First-principles data

HSE06+D3(BJ) run on S_O near the a-HfO2/monolayer MoS2 interface, interface 1, depth 6.0 Å into a-HfO2, 3 hafnium neighbors (remark: one site in one model; this method missed its lab check) finished: (+2/0) charge transition level above the VBM of monolayer MoS2 = 1.03 eV, (+2/0) CTL below the CBM of monolayer MoS2 = 1.09 eV, (+2/0) charge transition level above the VBM of amorphous HfO2 = 1.90 eV, (+2/0) charge transition level below the CBM of amorphous HfO2 = 3.66 eV